Computed values

Formula	System	Method	Remark	Result
NH2* on Si-terminated PtSi(011) (axis setting b < a < c)	1.58 nm² surface supercell	RPBE//rev-vdW-DF2	not checked against measurements; lies above a mixture of thinner and denser layers in rev-vdW-DF2	E_form per adsorbate (mean, 5.7 nm⁻², reference states NH3(g), H2(g)) -0.67 eV; E_form per adsorbate (mean, 6.3 nm⁻², reference states NH3(g), H2(g)) -0.54 eV
an adlayer of atomic Cl on Al-terminated RuAl(100)	1.07 nm² cell	optB88-vdW//rev-vdW-DF2	not checked against measurements; at best metastable in rev-vdW-DF2; a forced packing, past saturation; lies above a mixture of thinner and denser layers in rev-vdW-DF2	ΔEf per adsorbate at 13.0 nm^-2 vs. Cl2(g), mean -1.56 eV
adlayer of MoCp on Si-terminated Mo3Si(110)	1.35 nm² surface supercell	optB88-vdW//rev-vdW-DF2	not checked against measurements	average formation energy per adsorbate at a coverage of 0.7 nm⁻², relative to bulk Mo and gas-phase CH4 and H2 4.24 eV; average formation energy per adsorbate at a coverage of 1.5 nm⁻², relative to bulk Mo and gas-phase CH4 and H2 4.28 eV; average formation energy per adsorbate at a coverage of 2.2 nm⁻², relative to bulk Mo and gas-phase CH4 and H2 4.32 eV; average formation energy per adsorbate at a coverage of 3.0 nm⁻², relative to bulk Mo and gas-phase CH4 and H2 4.71 eV; average formation energy per adsorbate at a coverage of 4.4 nm⁻², relative to bulk Mo and gas-phase CH4 and H2 5.19 eV
CH3C on NiSi(111) with mixed Ni/Si termination	1.16 nm² surface supercell	RPBE//rev-vdW-DF2	not checked against measurements; the surface itself rearranges; at best metastable in rev-vdW-DF2; a forced packing, past saturation	E_form per adsorbate (mean, 11.2 nm⁻², reference states CH4(g), H2(g)) 3.66 eV
adlayer of IrCp on Ir(111)	1.61 nm² surface supercell	optB88-vdW//rev-vdW-DF2	not checked against measurements; a forced packing, past saturation	average formation energy per adsorbate at a coverage of 5.6 nm⁻², relative to bulk Ir and gas-phase CH4 and H2 6.13 eV
an adlayer of CH3C on Si-terminated IrSi(011) (axes b < a < c)	1.57 nm² cell	rev-vdW-DF2	not checked against measurements	E_form per adsorbate (mean, 0.6 nm⁻², reference states CH4(g), H2(g)) 2.14 eV; E_form per adsorbate (mean, 2.5 nm⁻², reference states CH4(g), H2(g)) 2.13 eV
Si-terminated CoSi2(111) with an adlayer of Co atoms	1.12 nm² surface supercell	rev-vdW-DF2	not checked against measurements; lies above a mixture of thinner and denser layers in rev-vdW-DF2	average formation energy per adsorbate at a coverage of 10.8 nm⁻², relative to bulk Co 0.24 eV
an adlayer of CH3C on Al/Ir-terminated IrAl(110)	1.02 nm² cell	rev-vdW-DF2	not checked against measurements	E_form per adsorbate (mean, 1.0 nm⁻², reference states CH4(g), H2(g)) 1.66 eV; E_form per adsorbate (mean, 2.0 nm⁻², reference states CH4(g), H2(g)) 1.74 eV; E_form per adsorbate (mean, 2.9 nm⁻², reference states CH4(g), H2(g)) 1.84 eV; E_form per adsorbate (mean, 4.9 nm⁻², reference states CH4(g), H2(g)) 2.07 eV; E_form per adsorbate (mean, 5.9 nm⁻², reference states CH4(g), H2(g)) 2.15 eV; E_form per adsorbate (mean, 7.8 nm⁻², reference states CH4(g), H2(g)) 2.25 eV